compound & system & functional & remark & result \\
\hline
monoclinic hafnium oxide & H–O defect pair (H_i–O_i), charge 0, spin 1/2, about C1 symmetry & PBEsol on HSE06 geometries & this charge is never the stable one & net spin on all the H atoms 0.01 electrons; net spin on all the Hf atoms -0.01 electrons; net spin on all the O atoms 1.00 electrons \\
sinoite (disilicon dinitride oxide) & H in an interstitial position, charge 0, spin 1/2, about Cs symmetry & r2SCAN on HSE06 geometries & this charge is never the stable one & net spin on all the H atoms 0.84 electrons; net spin on all the N atoms 0.10 electrons; net spin on all the O atoms 0.06 electrons; net spin on all the Si atoms 0.00 electrons \\